Calculated properties

With r²SCAN+rVV10, we obtain for one CH4 molecule in organosilicate glass (SiCOH) with 25% of its bridges as Si-CH2-Si (Si32C16O48H32 model) (one cell's permeation bottleneck, transition state, inside a 10 Si/3 C/7 O ring, center 1.65 Å from the nearest original glass atom position, tightest contact 1.86 Å from H to H) (remark: the glass is a bond-switching model) a total Bader charge of the molecule of -0.01 e, a largest bond distance within the molecule of 1.093 angstrom, a maximum displacement d_max of any glass atom of 0.93 angstrom and a strain energy stored in the glass of 0.72 eV.
Calculations on one CH4 molecule in amorphous-phase SiO2 (lowest-energy interstitial site of one cell, centre 3.01 Å from the nearest pristine host atom, shortest contact with the host H···O 2.68 Å, static configuration) with r²SCAN+rVV10 (remark: a learned potential made the glass) yield a total Bader charge of the molecule of 0.00 e, a largest bond distance within the molecule of 1.092 angstrom, a maximum displacement d_max of any glass atom of 0.07 angstrom and a strain energy stored in the glass of 0.01 eV.
Calculations on one CO molecule in organosilicate glass (SiCOH) with two methyl groups to three Si (modelled as Si27C18O45H54) (at one cell's lowest site, centred 2.99 Å from the nearest atom of the undisturbed glass, closest contact C to H 2.83 Å, at rest) with r²SCAN+rVV10 (remark: the glass is a bond-switching model) yield a total Bader charge of the molecule of -0.01 e, an intramolecular bond distance of 1.137 angstrom, a maximum displacement d_max of any glass atom of 0.23 angstrom and a strain energy stored in the glass of 0.00 eV.
With r²SCAN+rVV10, we obtain for one CO2 molecule in phosphosilicate glass with one P to eight Si (modelled as Si32P4O74) (at one cell's bottleneck, in a ring of 7 Si, 1 P and 8 O atoms, centred 2.04 Å from the nearest atom of the undisturbed glass, closest contact C to O 2.48 Å, at the transition state) (remark: the glass is a bond-switching model) a total Bader charge of the molecule of -0.04 e, a largest bond distance within the molecule of 1.169 angstrom, a maximum displacement d_max of any glass atom of 0.65 angstrom and a strain energy stored in the glass of 0.63 eV.